r2SCAN predicts that a Ga atom (bonded to 6 O; to 5 O without the defect; 3.97 Å from the defect) at an O vacancy (charge +2; the missing O was bonded to 1 In and 2 Ga; nearest metals Ga at 2.4 Å, In at 2.5 Å, Ga at 2.9 Å, Ga at 2.9 Å and Ga at 3.3 Å) in amorphous In-Ga-Zn oxide (In:Ga:Zn = 1:4:1) (remark: not checked against measurements; a learned potential made the glass; without the cell's charged background, about 0.2 eV higher per unit of positive charge; with the core hole its sign may differ) has an initial-state Ga 1s core-level binding energy shift relative to the Ga average in the defect-free film of 0.12 eV and a defect-induced initial-state shift in the Ga 1s binding energy of the same atom of 0.27 eV.

r2SCAN + dilute-defect thermodynamics with r2SCAN vibrations predicts that Co_i in CoSi in P213, #198 (non-split, open-site interstitial, lowest E_f of those found) (remark: not checked against measurements; the vibrations' electronic state is unsure) has a lg c_d at thermal equilibrium, 400 °C, stoichiometric material, c_d per lattice site of -31.0, a log10 of the equilibrium defect site fraction (per lattice site) at 400 °C, 0.2 at.% Co excess of -28.4 and a log10 of the equilibrium defect site fraction (per lattice site) at 400 °C, 0.2 at.% Si excess of -36.3.